{"compound": "Ta(CO)3* → Ta(CO)2* + CO* on Al-terminated Al3Ta(110)", "method": "RPBE//rev-vdW-DF2", "forward barrier Ea,fwd, referenced to the adsorbed reactant [eV]": 1.57}
{"compound": "the reaction CoCl* → Co* + Cl* on Co/Si-terminated CoSi(100)", "method": "optB88-vdW//rev-vdW-DF2", "remark": "the same calculation in rev-vdW-DF2 missed its lab check", "forward barrier Ea,fwd, referenced to the adsorbed reactant [eV]": 0.79}
{"compound": "SiBrN(CH3)2* → N(CH3)2* + SiBr* on Si-terminated Mo3Si(110)", "method": "rev-vdW-DF2", "remark": "this method missed its lab check", "forward barrier Ea,fwd, referenced to the adsorbed reactant [eV]": 0.71}
{"compound": "reaction Mo(N(CH3)2)3(NH)* → Mo(N(CH3)2)3* + NH* on Mo/N-terminated β-Mo2N(001)", "method": "RPBE//rev-vdW-DF2", "forward barrier Ea,fwd, referenced to the adsorbed reactant [eV]": 0.96}
{"compound": "SiI2N(C(CH3)(NCH3))(CH3)_ad → Me-amd_ad + SiI2_ad at the (100) surface of Ni2Si (δ phase, Ni-terminated, b < a < c)", "system": "Me-amd: N,N'-dimethylacetamidinate", "method": "RPBE//rev-vdW-DF2", "remark": "the barrier may be too low, as DFT didn't follow the whole path", "forward barrier Ea,fwd, referenced to the adsorbed reactant [eV]": 0.18}
{"compound": "SiFN(CH3)2* → N(CH3)2* + SiF* on Si-terminated C54-TiSi2(111)", "method": "optB88-vdW//rev-vdW-DF2", "remark": "the same calculation in rev-vdW-DF2 missed its lab check", "forward barrier Ea,fwd, referenced to the adsorbed reactant [eV]": 0.58}
{"compound": "H-elimination step cyclo[C(CH)CHCHCHCH]* → cyclo[C(C)CHCHCHCH]* + H* on an Rh(211) slab", "method": "rev-vdW-DF2", "remark": "this method missed its lab check", "forward barrier Ea,fwd, referenced to the adsorbed reactant [eV]": 0.21}
{"compound": "HN(CH3)2* dissociation to CH3NHCH2* + H* at the (110) surface of molybdenum", "method": "RPBE//rev-vdW-DF2", "forward barrier Ea,fwd, referenced to the adsorbed reactant [eV]": 0.78, "apparent activation barrier, referenced to the gas-phase reactant [eV]": 0.30}
{"compound": "reaction AlH(dmap)* → Al(dmap)* + H* on Al/Ni-terminated NiAl(110)", "system": "dmap: 1-dimethylamino-2-propoxide", "method": "rev-vdW-DF2", "remark": "this method missed its lab check", "forward barrier Ea,fwd, referenced to the adsorbed reactant [eV]": 0.20}
{"compound": "CH3C(CH3)NCCH3(a) → CH3C(CH2)NCCH3(a) + H(a) on the Al-terminated (001) face of θ-CuAl2", "method": "r2SCAN+rVV10//rev-vdW-DF2", "remark": "the same calculation in rev-vdW-DF2 missed its lab check", "forward barrier Ea,fwd, referenced to the adsorbed reactant [eV]": 1.19}
{"compound": "CH2C(O)CHNCH2O* dissociation to CH2NCHC(CH2)O* + O* at the (111) surface of copper", "method": "RPBE//rev-vdW-DF2", "forward barrier Ea,fwd, referenced to the adsorbed reactant [eV]": 1.16}
{"compound": "RhH(PF3)4* -> Rh(PF3)4* + H* on RhSi(011) with the MnP structure, Si-terminated, in the b < a < c setting", "method": "rev-vdW-DF2", "remark": "this method missed its lab check", "forward barrier Ea,fwd, referenced to the adsorbed reactant [eV]": 0.31, "apparent activation barrier, referenced to the gas-phase reactant [eV]": -0.32}
{"compound": "Ti(C6H6)2* → Ti(C6H6)* + C6H6* on Al-terminated Al3Ti(110)", "method": "RPBE//rev-vdW-DF2", "remark": "DFT didn't follow the whole path; the reactant is unbound in this method, so this means little", "forward barrier Ea,fwd, referenced to the adsorbed reactant [eV]": 0.72}
{"compound": "dissociation of adsorbed SiCl2N(C(CH3)(NCH(CH3)2))(CH(CH3)2) into adsorbed iPr-amd and adsorbed SiCl2 on Co/Si-terminated CoSi2(110)", "system": "iPr-amd: N,N'-diisopropylacetamidinate", "method": "RPBE//rev-vdW-DF2", "forward barrier Ea,fwd, referenced to the adsorbed reactant [eV]": 0.28}
{"compound": "cleavage of hydrogen from surface-bound HN(CH3)2, with N(CH3)2 and H both staying adsorbed, on tetragonal MoSi2(112) terminated by silicon", "method": "optB88-vdW//rev-vdW-DF2", "remark": "the same calculation in rev-vdW-DF2 missed its lab check", "forward barrier Ea,fwd, referenced to the adsorbed reactant [eV]": 0.99, "apparent activation barrier, referenced to the gas-phase reactant [eV]": -0.43}
{"compound": "the reaction Co(CH2CHCH2)* → Co(CH2CHCH)* + H* on Co(0001)", "method": "optB88-vdW//rev-vdW-DF2", "remark": "the same calculation in rev-vdW-DF2 missed its lab check", "forward barrier Ea,fwd, referenced to the adsorbed reactant [eV]": 0.66}
{"compound": "RuCl3(a) → RuCl2(a) + Cl(a) on the (110) face of CsCl-prototype RuSi terminated by both Ru and Si", "method": "RPBE//rev-vdW-DF2", "remark": "the saddle has no imaginary mode on a rigid slab", "forward barrier Ea,fwd, referenced to the adsorbed reactant [eV]": 0.51}
{"compound": "SiI3CH2CHCH2* → CH2CHCH2* + SiI3* on Ni/Si-terminated NiSi(111)", "method": "optB88-vdW//rev-vdW-DF2", "remark": "the same calculation in rev-vdW-DF2 missed its lab check", "forward barrier Ea,fwd, referenced to the adsorbed reactant [eV]": 1.25, "apparent activation barrier, referenced to the gas-phase reactant [eV]": -0.75}
{"compound": "PH3* ⟶ PH2* + H* at the Si-terminated (011) facet of IrSi (lattice constants b < a < c)", "method": "optB88-vdW//rev-vdW-DF2", "remark": "the same calculation in rev-vdW-DF2 missed its lab check; the saddle has no imaginary mode on a rigid slab", "forward barrier Ea,fwd, referenced to the adsorbed reactant [eV]": 0.33, "apparent activation barrier, referenced to the gas-phase reactant [eV]": -0.86}
{"compound": "CH3C(CH2)CH2(a) → CH3C(CH)CH2(a) + H(a) on TiN(100)-N/Ti", "method": "optB88-vdW//rev-vdW-DF2", "remark": "the same calculation in rev-vdW-DF2 missed its lab check", "forward barrier Ea,fwd, referenced to the adsorbed reactant [eV]": 2.07}
{"compound": "Al(CH2CHCH2)(C2H5)* → Al(C2H5)* + CH2CHCH2* on Al/Rh-terminated RhAl(110)", "method": "rev-vdW-DF2", "remark": "this method missed its lab check; a bond is so stretched that an adsorbate may be little more than its pieces", "forward barrier Ea,fwd, referenced to the adsorbed reactant [eV]": 0.22}
{"compound": "reaction CH3CH2CH2CH* → CH3CH2CH2C* + H* on Si-terminated ZrSi2(021) (axes c < a < b)", "method": "rev-vdW-DF2", "remark": "this method missed its lab check", "forward barrier Ea,fwd, referenced to the adsorbed reactant [eV]": 0.75}
{"compound": "dissociation of adsorbed CHOH into COH* and H* on Si-terminated Mo5Si3(110)", "method": "r2SCAN+rVV10//rev-vdW-DF2", "remark": "the same calculation in rev-vdW-DF2 missed its lab check", "forward barrier Ea,fwd, referenced to the adsorbed reactant [eV]": 0.45}
{"compound": "dissociation of adsorbed TaNF2 into adsorbed TaF2 and adsorbed N on the N-terminated (10-11) surface of ε-TaN", "method": "r2SCAN+rVV10//rev-vdW-DF2", "remark": "the same calculation in rev-vdW-DF2 missed its lab check; the saddle has no imaginary mode on a rigid slab", "forward barrier Ea,fwd, referenced to the adsorbed reactant [eV]": 1.52}